When BaInGe (space group P3m1, #156) is calculated with DFT-HSE06, the computed band gap E_g is 0.00 eV.

When CuTe2S (space group Cm, #8) is calculated with HISS, the computed band gap E_g is 0.00 eV.

We ran B3LYP on Ti2Hf5C7 (space group R3m) and found that its computed band gap E_g is 1.84 eV.

We ran HISS on NaBrCl2 (space group R-3m, #166) (remark: doubtful: it relaxed to a cell whose proportions differ from the given one's by over 8%) and found that its computed band gap E_g is 3.93 eV.

We ran rVV10 on TiGaSi (space group Cmcm, #63) (+0.8% [010] uniaxial strain) and found that its computed band gap E_g is 0.00 eV.

We ran r2SCAN+rVV10 on antifluorite Rb2O and found that its computed band gap E_g is 1.67 eV.

We ran DD-RSH-CAM on ZrSn2S4Se2 (space group P3m1, #156) (+1.5% [11-20] uniaxial strain) and found that its computed band gap E_g is 1.49 eV.

We ran DFT-HSE06 on Pt2Si (space group Immm, #71) and found that its computed band gap E_g is 0.00 eV.

We ran rev-vdW-DF2 on CdSnS2 (space group C2/m) (+1.2% biaxial strain in the (001) plane) and found that its computed band gap E_g is 0.00 eV.

When Ti2MoRuN2 (space group Imm2, #44) is calculated with TPSS, the computed band gap E_g is 0.00 eV.

When FrLuO2 (space group P63/mmc) is calculated with DFT-HSE06, the computed band gap E_g is 3.80 eV.

When MgCd3S3Se (space group P3m1, #156) (biaxially strained by +2.4% in the (0001) plane, cell otherwise fixed) is calculated with DFT-HSE06, the computed band gap E_g is 2.00 eV.